DFT results

[SCAN+rVV10] YRuSi [No. 129], neutral antisite Y on the Ru sublattice, 24 atoms/cell: density of states within about 0.4 eV of the Fermi energy = 0.619 states/eV per atom
[r2SCAN+SOC] Sc6Sn2N [No. 225]: density of states within about 0.4 eV of the Fermi energy = 1.031 states/eV per atom
[DFT-r2SCAN] Rh2Co5 [No. 166], Ir atom occupying a Co lattice site (site 1 of 3), 5% Ir doping: density of states within about 0.4 eV of the Fermi energy = 0.950 states/eV per atom, degree of spin polarisation around E_F = -59.66 %, total magnetization of the cell = 42.67 Bohr magnetons, largest single-site spin moment (m_max) = 2.096 Bohr magnetons
[DFT-HSE06] Nb2RhCo2 [P4/mbm], Ni substituting for Rh, 1 in 6: density of states within about 0.4 eV of the Fermi energy = 0.398 states/eV per atom